First-principles data

| Crystal | Symmetry | experiment | Method | Result |
|---|---|---|---|---|
| Rb4CuO2Br2 | Ibam | - | r2SCAN+rVV10 | E_f -1.49 eV per atom |
| Mg2Mn3NiO8 | C2/m | - | r2SCAN meta-GGA | FM stabilisation energy against the most favourable competing order -14 meV per magnetic atom |
| potassium molybdate (K2MoO4) | P-3m1 | K2MoO4 (C2/m): formation enthalpy = -1497.9 kJ/mol | r2SCAN meta-GGA | E_f -2.25 eV per atom |
| S3O4Cl4 | P1 | - | rev-vdW-DF2 | E_f -0.69 eV per atom |
| Ba5F10H2Se3 | P1 | - | GW (G0W0 from HSE06) | computed energy gap 3.45 eV |
| FOZr | P4/mmm | - | r2SCAN meta-GGA | mass density 5.23 g/cc; E_coh 6.57 eV per atom; DOS at the Fermi level 0.307 per eV per atom |
| CaN2Ti | Pmmn | - | r2SCAN meta-GGA | mass density 3.61 g/cc; ΔE vs. competing phases -93 meV/atom; E_coh 5.73 eV per atom |
| NiPY | Pnma | - | DFT (PBE) | volume per atom 16.2 Å^3/atom |
| lanthanum metaborate (LaB3O6) | C2/c | - | HSE06 hybrid DFT | E_f -2.89 eV per atom |
| eulytine-type bismuth germanate | - | band gap = 4.1 eV (eulytite, 298 K, approximate value) | an optimally tuned hybrid with spin-orbit coupling | computed energy gap 5.24 eV |
| MgNa2O4Si | Pc | - | r2SCAN meta-GGA | E_f -2.67 eV per atom |
| Cu2O3Zn | F222 | - | r2SCAN meta-GGA | net magnetic moment μ 0.00 μB/atom |